First-principles data

A substitutional Be impurity at the Mg site in rutile MgF2 was studied in r2SCAN, where its Q_Bader(Be), q = 0 equals 1.82 e.